First-principles data

Within GFN1-xTB (tight binding), 3C-SiC in F-43m (+2.4% uniaxial strain along [001]) is found to have a calculated E_g^dir of 3.809 eV. As measured, unstrained SiC (3C, F-43m) has a smallest direct gap of 6.0 eV (298 K).

Within LDA, orthorhombic perovskite TiBaO₃ (ε_biax = +0.5% in the (001) plane) is found to have a direction-averaged optical dielectric constant of 5.613 and a directionally averaged long-wavelength refractive index of 2.369. Measurements on unstrained TiBaO3 (P4mm) find an electronic permittivity of 5.76 (approximate, square of visible refractive index 2.4). Measurements on unstrained TiBaO3 (orthorhombic, Amm2) find a refractive index of 2.395 (at 589 nm, least principal value).